Calculated properties

| Crystal | Space group | Case | Method | Remark | Result |
|---|---|---|---|---|---|
| amorphous 5:1:6 indium-gallium-zinc oxide | - | Ga atom (neighbours O at 1.89, 1.92, 1.92, 1.98 and 1.99 Å; nearest metal Ga at 3.03 Å), defect-free quenched configuration #3 | r2SCAN ΔSCF | not checked against measurements; a learned potential made the glass | core-level Ga 2p binding-energy shift (relative to its element's mean in the defect-free film) 0.05 eV |
| CuAu-I ordered In0.5Ga0.5As | - | H–H defect pair (H_i–H_i), In and Ga in alternate (001) planes (the real alloy is mostly random), charge 0, atom: Ga with 4 As at 2.46 to 2.48 Å, 5.1 Å from the defect | r2SCAN ΔSCF | such values missed their lab check, which had only other elements; one k-point can split like atoms by about 0.3 eV | core-level Ga 2p binding-energy shift (relative to the perfect crystal) -0.04 eV; initial-state part of the Ga 2p shift (relative to the perfect crystal) -0.04 eV; final-state (screening) part of the Ga 2p shift (relative to the perfect crystal) 0.00 eV |
| amorphous InGaZnO4 quenched at 3 K/ps | - | Ga atom (neighbours O at 1.84, 1.84, 1.86 and 1.87 Å; nearest metal Zn at 3.17 Å), defect-free quenched configuration #3 | r2SCAN ΔSCF | not checked against measurements; a learned potential made the glass | core-level Ga 2p binding-energy shift (relative to its element's mean in the defect-free film) -0.28 eV |
| amorphous Ga-Zn-O with Ga:Zn = 1:5 | - | Ga atom (neighbours O at 1.82, 1.83 and 1.86 Å; H at 1.62 Å; nearest metal Zn at 3.09 Å; 1.39 Å from the defect) at an O vacancy holding two H (charge +2; as one H on metal and a hydroxyl; the missing O was bonded to 2 Ga and 1 Zn; nearest metals Ga at 1.4 Å, Zn at 1.9 Å, Ga at 2.3 Å, Zn at 3.6 Å and Zn at 3.6 Å) | r2SCAN ΔSCF | not checked against measurements; a learned potential made the glass; includes a lasting rearrangement of the glass; without the cell's charged background, about 0.2 eV higher per unit of positive charge | core-level Ga 2p binding-energy shift (relative to its element's mean in the defect-free film) 0.23 eV |
| GaN with SiO2 films on its polar faces | - | Ga atom (bonded to 4 N at 1.92 to 1.99 Å; 1.3 Å into the GaN from the interface at the N face (000-1) of GaN) in a stack | HSE06 ΔSCF | atoms' shifts narrowly missed their lab check; one small model of the interface | core-level Ga 2p binding-energy shift (relative to the mean line inside the GaN) 0.21 eV |
| pseudomorphic Al0.25Ga0.75N layer on a GaN(0001) substrate | - | Ga atom (bonded to 3 N at 1.86 to 1.87 Å; 2.4 Å from the defect's centre; 1.7 Å into the GaN from the interface at the N face (000-1) of GaN) at an N vacancy (charge +3; 0.9 Å into the GaN from the interface at the N face (000-1) of GaN) in a stack | r2SCAN ΔSCF on HSE06 geometries | atoms' shifts narrowly missed their lab check; one small model of the interface; the alloy is an ordered stand-in | core-level Ga 2p binding-energy shift (relative to the same atom without the defect) 1.74 eV |
| amorphous 3:1:1 indium-gallium-zinc oxide | - | Ga atom (neighbours O at 1.82, 1.83, 1.86 and 1.94 Å; nearest metal In at 2.91 Å; 2.67 Å from the defect) at interstitial H (charge +1; as a hydroxyl; nearest metals Zn at 2.4 Å, In at 2.6 Å, Ga at 2.7 Å, In at 3.1 Å and In at 3.1 Å) | HSE06 ΔSCF on r2SCAN geometries | not checked against measurements; a learned potential made the glass; without the cell's charged background, about 0.2 eV higher per unit of positive charge | core-level Ga 2p binding-energy shift (relative to its element's mean in the defect-free film) 0.29 eV |
| wurtzite GaN | P63mc | Al on Ga's site, charge 0, atom: Ga with 4 N at 1.95 Å, 3.2 Å from the defect | HSE06 ΔSCF on r2SCAN geometries | such values missed their lab check, which had only other elements | core-level Ga 2p binding-energy shift (relative to the perfect crystal) 0.02 eV |
| amorphous 3:1:2 indium-gallium-zinc oxide | - | Ga atom (neighbours O at 1.83, 1.85 and 1.86 Å; H at 1.60 Å; nearest metal Ga at 3.10 Å; 1.6 Å from the defect) at an O vacancy holding one H (charge +1; as H on metal; the missing O was bonded to 2 In and 1 Ga; nearest metals Ga at 1.8 Å, In at 2.2 Å, In at 2.4 Å, Ga at 3.4 Å and Zn at 3.5 Å) | LAK ΔSCF on r2SCAN geometries | not checked against measurements; a learned potential made the glass; without the cell's charged background, about 0.2 eV higher per unit of positive charge | core-level Ga 2p binding-energy shift (relative to its element's mean in the defect-free film) 0.48 eV |
| amorphous Ga-Zn oxide (Ga:Zn = 1:2) | - | Ga atom (neighbours O at 1.87, 1.88 and 1.91 Å; H at 1.52 Å; nearest metal Ga at 3.01 Å; 1.52 Å from the defect) at interstitial H (charge -1; as H on metal; nearest metals Ga at 1.5 Å, Zn at 2.2 Å, Zn at 2.3 Å, Zn at 2.9 Å and Zn at 3.4 Å) | HSE06 ΔSCF on r2SCAN geometries | not checked against measurements; a learned potential made the glass; usually not the lowest form at this charge; without the cell's charged background, about 0.2 eV higher per unit of positive charge | core-level Ga 2p binding-energy shift (relative to its element's mean in the defect-free film) -0.17 eV |
| amorphous 1:3:6 indium-gallium-zinc oxide | - | Ga atom (neighbours O at 1.78, 1.81, 1.87 and 1.92 Å; nearest metal Zn at 2.84 Å), defect-free quenched configuration #2 | HSE06 ΔSCF on r2SCAN geometries | not checked against measurements; a learned potential made the glass | core-level Ga 2p binding-energy shift (relative to its element's mean in the defect-free film) 0.36 eV |
| amorphous 2:1:1 indium-gallium-zinc oxide | - | Ga atom (neighbours O at 1.86, 1.87, 1.91, 1.92 and 2.18 Å; nearest metal Zn at 2.85 Å; 2.5 Å from the defect) at interstitial H (charge +1; as a hydroxyl; nearest metals Zn at 2.4 Å, Ga at 2.5 Å, In at 2.6 Å, In at 2.7 Å and In at 2.7 Å) | LAK ΔSCF on r2SCAN geometries | not checked against measurements; a learned potential made the glass; without the cell's charged background, about 0.2 eV higher per unit of positive charge | core-level Ga 2p binding-energy shift (relative to its element's mean in the defect-free film) 0.11 eV |
| ZB GaAs | - | H–vacancy defect pair (H_i–Va_Ga), charge -2, atom: Ga with 4 As at 2.41 to 2.49 Å, 3.9 Å from the defect | r2SCAN ΔSCF | such values missed their lab check, which had only other elements; one k-point can split like atoms by about 0.3 eV | core-level Ga 2p binding-energy shift (relative to the perfect crystal) -0.63 eV; initial-state part of the Ga 2p shift (relative to the perfect crystal) -0.62 eV; final-state (screening) part of the Ga 2p shift (relative to the perfect crystal) -0.01 eV |
| amorphous 1:2:1 indium-gallium-zinc oxide | - | Ga atom (neighbours O at 1.84, 1.86, 1.97 and 2.06 Å; H at 1.66 Å; nearest metal In at 3.20 Å; 1.66 Å from the defect) at an O vacancy holding one H (charge -1; as H on metal; the missing O was bonded to 1 In, 2 Ga and 1 Zn; nearest metals Ga at 1.8 Å, In at 2.0 Å, In at 2.2 Å, Zn at 2.5 Å and In at 3.2 Å) | LAK ΔSCF on r2SCAN geometries | not checked against measurements; a learned potential made the glass; the structure isn't a minimum in HSE06; metals trap two of the electrons, and in HSE06 such forms are almost never as stable as charge +1; without the cell's charged background, about 0.2 eV higher per unit of positive charge | core-level Ga 2p binding-energy shift (relative to its element's mean in the defect-free film) -0.36 eV |
| Al2O3 on InGaZnO4 (both amorphous) | - | Ga atom (bonded to 4 O at 1.76 to 1.92 Å; 5.9 Å from the defect's centre; 2.2 Å into the amorphous InGaZnO4 from the interface) at C on O's site with added H (charge +4; spin moment 1 μB; 0.4 Å into the amorphous InGaZnO4 from the interface) in a stack | r2SCAN ΔSCF on HSE06 geometries | atoms' shifts narrowly missed their lab check; one small model of the interface; the mean of any spin-split line; includes a wider rearrangement of the stack; atoms move off their sites; a lower structure may be missing | core-level Ga 2p binding-energy shift (relative to the mean line inside the amorphous InGaZnO4 without the defect) 0.23 eV |
| amorphous 1:1:4 indium-gallium-zinc oxide | - | Ga atom (with a share of the trapped electrons; neighbours O at 1.86, 1.89 and 1.90 Å; nearest metal Zn at 2.66 Å; 1.41 Å from the defect) at an O vacancy (charge 0; the missing O was bonded to 2 Ga and 1 Zn; nearest metals Ga at 1.4 Å, Ga at 1.6 Å, Zn at 1.7 Å, Ga at 3.1 Å and Ga at 3.5 Å) | r2SCAN ΔSCF | not checked against measurements; a learned potential made the glass | core-level Ga 2p binding-energy shift (relative to its element's mean in the defect-free film) -0.30 eV |
| amorphous In-Ga oxide (In:Ga = 1:2) | - | Ga atom (with a share of the trapped electrons; neighbours O at 1.88, 1.88 and 1.92 Å; nearest metal In at 2.68 Å; 1.49 Å from the defect) at an O vacancy (charge 0; the missing O was bonded to 2 In and 2 Ga; nearest metals Ga at 1.5 Å, In at 1.9 Å, In at 2.3 Å, Ga at 2.5 Å and Ga at 3.4 Å) | LAK ΔSCF on r2SCAN geometries | not checked against measurements; a learned potential made the glass | core-level Ga 2p binding-energy shift (relative to its element's mean in the defect-free film) -0.82 eV |
| amorphous 2:1:2 indium-gallium-zinc oxide | - | Ga atom (with a share of the trapped electrons; neighbours O at 1.84, 1.85, 1.86 and 1.89 Å; nearest metal Ga at 2.96 Å; 2.4 Å from the defect) at an O vacancy (charge 0; the missing O was bonded to 1 In, 1 Ga and 1 Zn; nearest metals Zn at 1.7 Å, In at 1.8 Å, Ga at 2.4 Å, Zn at 2.9 Å and In at 3.2 Å) | LAK ΔSCF on r2SCAN geometries | not checked against measurements; a learned potential made the glass | core-level Ga 2p binding-energy shift (relative to its element's mean in the defect-free film) 0.13 eV |
| beta-Ga2O3 | #12 | C–C defect pair (C_O–C_O), charge -2, on the O site with 3 Ga at 1.84 to 1.94 Å, atom: Ga with 1 C at 1.96 Å and 5 O at 1.99 to 2.28 Å, 2.0 Å from the defect | r2SCAN ΔSCF | such values missed their lab check, which had only other elements | core-level Ga 2p binding-energy shift (relative to the same site in the perfect crystal) -1.26 eV; core-level Ga 2p binding-energy shift (relative to the mean over Ga's sites in the perfect crystal) -1.31 eV; initial-state part of the Ga 2p shift (relative to the same site in the perfect crystal) -0.92 eV; final-state (screening) part of the Ga 2p shift (relative to the same site in the perfect crystal) -0.34 eV |
| amorphous 1:3:2 indium-gallium-zinc oxide | - | Ga atom (with a share of the trapped electrons; neighbours O at 1.91, 1.92 and 1.95 Å; nearest metal Zn at 2.37 Å; 2.94 Å from the defect) at interstitial H (charge -1; as a hydroxyl; nearest metals Ga at 2.3 Å, Zn at 2.5 Å, Ga at 2.8 Å, Zn at 2.8 Å and Ga at 2.9 Å) | r2SCAN ΔSCF | not checked against measurements; a learned potential made the glass; metals trap two of the electrons, and in HSE06 such forms are almost never as stable as charge +1; without the cell's charged background, about 0.2 eV higher per unit of positive charge | core-level Ga 2p binding-energy shift (relative to its element's mean in the defect-free film) -0.82 eV |
| GaN with Si3N4 films on its polar faces | - | Ga atom (bonded to 3 N at 1.86 to 1.88 Å; 0.0 Å from the defect's centre; 1.1 Å into the GaN from the interface at the Ga face (0001) of GaN) at a Ga dangling bond (backed by three N) (charge +1; 1.1 Å into the GaN from the interface at the Ga face (0001) of GaN) in a stack | HSE06 ΔSCF | atoms' shifts narrowly missed their lab check; one small model of the interface | core-level Ga 2p binding-energy shift (relative to the mean line inside the GaN without the defect) 1.34 eV |
| amorphous 1:4:1 indium-gallium-zinc oxide | - | Ga atom (neighbours O at 1.89, 1.94, 1.94 and 2.20 Å; H at 1.57 Å; nearest metal Ga at 2.86 Å; 1.57 Å from the defect) at an O vacancy holding two H (charge 0; as two H on metals; the missing O was bonded to 1 In and 2 Ga; nearest metals Ga at 2.1 Å, Ga at 2.4 Å, In at 2.5 Å, Ga at 2.9 Å and Ga at 3.3 Å) | r2SCAN ΔSCF | not checked against measurements; a learned potential made the glass | core-level Ga 2p binding-energy shift (relative to its element's mean in the defect-free film) -0.10 eV |
| HfO2 on InGaZnO4 (both amorphous) | - | Ga atom (bonded to 4 O at 1.82 to 1.88 Å; 2.7 Å from the defect's centre; 5.8 Å into the amorphous InGaZnO4 from the interface) at an O vacancy (charge +2; 6.5 Å into the amorphous InGaZnO4 from the interface) in a stack | PBEsol ΔSCF on HSE06 geometries | atoms' shifts narrowly missed their lab check; one small model of the interface | core-level Ga 2p binding-energy shift (relative to the same atom without the defect) 0.39 eV; initial-state part of the Ga 2p shift (relative to the same atom without the defect) 0.43 eV; final-state (screening) part of the Ga 2p shift (relative to the same atom without the defect) -0.04 eV |
| amorphous In-Ga-Zn oxide (In:Ga:Zn = 4:2:3) | - | Ga atom (neighbours O at 1.78, 1.81, 1.86 and 1.91 Å; nearest metal Zn at 2.83 Å; 2.56 Å from the defect) at an O vacancy (charge +2; the missing O was bonded to 2 In and 2 Ga; nearest metals Ga at 2.3 Å, In at 2.3 Å, Ga at 2.6 Å, In at 2.6 Å and In at 3.4 Å) | HSE06 ΔSCF on r2SCAN geometries | not checked against measurements; a learned potential made the glass; without the cell's charged background, about 0.2 eV higher per unit of positive charge | core-level Ga 2p binding-energy shift (relative to its element's mean in the defect-free film) 0.43 eV |
| amorphous Al2O3 film on a β-Ga2O3(-201) substrate | - | Ga atom (bonded to 4 O at 1.77 to 2.08 Å; 5.0 Å from the defect's centre; 0.1 Å into the β-Ga2O3 from the interface) at an O vacancy with added H (charge +3; 4.6 Å into the β-Ga2O3 from the interface) in a stack | PBEsol ΔSCF on HSE06 geometries | atoms' shifts narrowly missed their lab check; one small model of the interface; the glass has partly ordered; includes a wider rearrangement of the stack; atoms move off their sites; the passivant doesn't stay bonded at the defect | core-level Ga 2p binding-energy shift (relative to the same atom without the defect) 1.19 eV; initial-state part of the Ga 2p shift (relative to the same atom without the defect) 1.25 eV; final-state (screening) part of the Ga 2p shift (relative to the same atom without the defect) -0.06 eV |
| amorphous In-Ga-Zn oxide (In:Ga:Zn = 2:3:1) | - | Ga atom (with a share of the trapped electrons; neighbours O at 1.86, 1.90 and 1.96 Å; nearest metal In at 2.72 Å; 3.88 Å from the defect) at interstitial H (charge -1; as a hydroxyl; nearest metals Zn at 2.4 Å, In at 2.5 Å, In at 2.5 Å, In at 2.6 Å and In at 2.9 Å) | LAK ΔSCF on r2SCAN geometries | not checked against measurements; a learned potential made the glass; metals trap two of the electrons, and in HSE06 such forms are almost never as stable as charge +1; includes a lasting rearrangement of the glass; without the cell's charged background, about 0.2 eV higher per unit of positive charge | core-level Ga 2p binding-energy shift (relative to its element's mean in the defect-free film) -0.90 eV |
| amorphous In-Ga-O with In:Ga = 3:1 | - | Ga atom (neighbours O at 1.81, 1.83 and 1.92 Å; H at 1.60 Å; nearest metal Ga at 3.06 Å; 1.6 Å from the defect) at an O vacancy holding two H (charge +2; as one H on metal and a hydroxyl; the missing O was bonded to 2 In and 2 Ga; nearest metals Ga at 2.0 Å, In at 2.2 Å, Ga at 2.2 Å, In at 2.7 Å and Ga at 3.4 Å) | LAK ΔSCF on r2SCAN geometries | not checked against measurements; a learned potential made the glass; without the cell's charged background, about 0.2 eV higher per unit of positive charge | core-level Ga 2p binding-energy shift (relative to its element's mean in the defect-free film) 0.53 eV |